DFT results

α-aluminium oxide (R-3c, No. 167), Re_Al, charge +1, spin 3/2, about C3 symmetry, nucleus: Al with 6 O at 1.84 to 1.99 Å, 3.56 Å from the atom with the most spin, mean of 3 alike; PBEsol on HSE06 geometries (remark: the isotropic part lacks core polarization); isotropic ²⁷Al hyperfine coupling a: 6.02 MHz; axial ²⁷Al hyperfine coupling b (A∥ = a + 2b): 0.80 MHz
wurtzite aluminium nitride (P63mc, No. 186), H_i–Zn_Al complex, charge -1, spin 1/2, about Cs symmetry, nucleus: Al with 4 N at 1.88 to 1.91 Å and 1 H at 1.96 Å, 1.96 Å from the atom with the most spin, mean of 2 alike; HSE06 (remark: this charge is never the stable one; the isotropic part lacks core polarization); isotropic ²⁷Al hyperfine coupling a: -15.5 MHz; axial ²⁷Al hyperfine coupling b (A∥ = a + 2b): 1.54 MHz